CaGa11Pd (P-1), V_{Ga}^0 (7-fold site), supercell size: 26 atoms, reference: pure elements by r2SCAN+SOC (remark: doubtful: it includes the strain energy of another functional's geometry) => ΔEf -0.35 eV
C6Nb2Ta3Ti (P1), C_{i}^0, supercell size: 24 atoms, reference: pure elements by r2SCAN-L (remark: doubtful: it includes the strain energy of another functional's geometry) => ΔEf 5.27 eV
Ti2Al (I4/mmm), neutral Al vacancy, 27-atom cell, Ti-rich by HSE06 (remark: doubtful: it includes the strain energy of another functional's geometry) => ΔEf 1.07 eV
Ag2MoPd9 (P4/mmm), O_{i}^0, supercell size: 24 atoms, reference: pure elements by BEEF-vdW (remark: doubtful: it includes the strain energy of another functional's geometry) => ΔEf 0.70 eV
Bi3Y4 (I-43d), Bi_{Y}^0, 28-atom simulation cell, Y-rich chemical potentials by PET-OMat-S (machine-learned potential) => ΔEf 2.95 eV
Al4PtSi (P4/mmm), V_{Si}^0, supercell size: 24 atoms, reference: pure elements by r²SCAN => ΔEf 1.02 eV
AlHfPt5 (P4/mmm), Hf_{Al}^0, supercell size: 28 atoms, reference: pure elements by HSE06 (remark: doubtful: it includes the strain energy of another functional's geometry) => ΔEf 1.22 eV
Mo2NbPt (P42/mmc), V_{Mo}^0, supercell size: 32 atoms, reference: pure elements by r²SCAN => ΔEf 2.28 eV
Al3Au4 (I4/mmm), H_{i}^0, supercell size: 35 atoms, reference: pure elements by r²SCAN => ΔEf 1.02 eV
Hf2Ni4Si4Ti (Immm), Si_{Ni}^0, supercell size: 33 atoms, reference: pure elements by OFR2 (remark: doubtful: it includes the strain energy of another functional's geometry) => ΔEf 1.83 eV
ordered CdSe0.75Te0.25 (Amm2), Se_{i}^0, supercell size: 32 atoms, reference: pure elements by PBEsol => ΔEf 1.17 eV
Ta5As2P3 (P-6m2), neutral Ta vacancy (site 3 of 3), 30-atom cell, from the pure elements by rev-vdW-DF2 (remark: doubtful: it includes the strain energy of another functional's geometry) => ΔEf 4.23 eV
ditungsten boride (W2B) (I4/mcm), V_{B}^0, 24-atom simulation cell, W-rich chemical potentials by optB88-vdW (remark: doubtful: it includes the strain energy of another functional's geometry) => ΔEf 0.94 eV
TaNb5Ir2 (P-4m2), neutral Nb vacancy (site 1 of 2), 32-atom cell, from the pure elements by optB88-vdW (remark: doubtful: it includes the strain energy of another functional's geometry) => ΔEf 2.87 eV
Al7CuNiPt3 (Amm2), Ni_{Pt}^0 (next to 7 Al and 1 Ni), supercell size: 24 atoms, reference: pure elements by r²SCAN => ΔEf 1.55 eV
ordered Mg0.375Cd0.625Te (Pm), V_{Mg}^0 (site 1 of 3), supercell size: 32 atoms, reference: pure elements by HSE06 (remark: doubtful: it includes the strain energy of another functional's geometry) => ΔEf 4.31 eV